Crystal  Case  Functional  Remark  Cl-Hf distance of the newly formed bond in the product [angstrom]
amorphous HfO$_2$ (6.7 F nm⁻²)  ligand transfer F* + TiCl4 → Cl* + TiFCl3, which hands Cl to a top Hf atom (originally bonded to 5 F and 1 O), 1.19 nm² cell  r2SCAN+rVV10  one patch of a glass that a learned potential made; the surface is metastable, as it has a lower form  2.35
(100)-oriented HfF$_4$ surface  ligand transfer F* + SiHCl(CH3)2 → Cl* + SiHF(CH3)2, which hands Cl to a top Hf atom (originally bonded to 6 F), 1.52 nm² cell  r2SCAN+rVV10  -  2.30